Calculated properties

Crystal  System  Method  Remark  q_Bader of the reacting Ti atom at the transition state [e]  q_Bader of the reacting Mo atom at the transition state [e]  q_Bader of the reacting Cl atom at the transition state [e]
bare (100) face of TiN  reaction MoCl5 → MoCl4* + Cl* at a full inhibitor layer of butyltrihydroxysilane (bound by Si(nBu)(OH)3 → SiC4H11O3* + ½ H2; 5.6 per nm²), less one molecule per cell,, 1.78 nm² of surface per supercell  r2SCAN+rVV10  an unconfirmed saddle  1.90  1.79  -0.72